We ran r²SCAN+D3(BJ) on TiP2O6F2 (P-3m1) (-1.5% biaxial strain in the (0001) plane) and found that its volume is 12.5 Å³ per atom.
When Cu2SiS2Te (Imm2, No. 44) is calculated with r²SCAN (remark: without LO-TO splitting), the highest zone-center phonon frequency is 518 cm⁻¹.
When HfTi3C2N2 (Cmmm, No. 65) is calculated with PBEsol, the lowest optical phonon at the zone centre (negative if imaginary) is 135.3 cm⁻¹, the electron-phonon coupling constant λ is 0.520 and the electrons' mean free path at 300 K is 6.182 nm.
When GaInO3 (β-Ga2O3 type, C2/m) is measured, the band gap is 3.3 eV (approximate). We ran MS-B86bl on GaInO3 (Cmc21, No. 36) and found that its calculated smallest direct gap is 2.033 eV.